Formula; Case; Theory; Remark; Full width at half maximum of the emission band at 0 K for hole capture at charge -3 [eV]
4H-CSi; vacancy-Ti pair (V_Si–Ti_Si), at the h site of Si and the k site of Si, spin moment 2 μB in charge state -2 and 1 μB in charge state -3; HSE06; such values missed their lab check; 0.36